Calculations on CaMgTe2 [R-3m] (-3.6% biaxial strain in the (0001) plane) with DFT-r2SCAN yield a strain perpendicular to the (0001) plane of 2.463 %.
Calculations on dolomite-type MgSrC₂O₆ (+2% isotropic strain within the (0001) plane) with DFT-r2SCAN yield a strain perpendicular to the (0001) plane of -2.281 %.
With DFT-HSE06, we obtain for Zr₂HfC₃ [P3m1] (-0.8% isotropic strain within the (0001) plane) a strain perpendicular to the (0001) plane of 0.742 %.
Calculations on Al₂Bi₂BaO₇ [R32] (-1.5% isotropic strain within the (0001) plane) with DFT-HSE06 yield a strain perpendicular to the (0001) plane of 0.983 %.
Calculations on Ge₅SnS₅Te [P3m1] (-3.6% isotropic strain within the (0001) plane) with rVV10 yield a strain perpendicular to the (0001) plane of 5.595 %.
Calculations on CrBaF₆ [R3̄m] (+1% isotropic strain within the (0001) plane) with DFT-r2SCAN yield a strain perpendicular to the (0001) plane of -0.471 %.
With DFT-PBEsol, we obtain for ScAuO2 [P63/mmc] (+1% biaxial strain in the (0001) plane) a strain perpendicular to the (0001) plane of -0.611 %.
With DFT-r2SCAN, we obtain for NiPdO₂ [R3̄m] (+1% isotropic strain within the (0001) plane) a strain perpendicular to the (0001) plane of -0.537 %.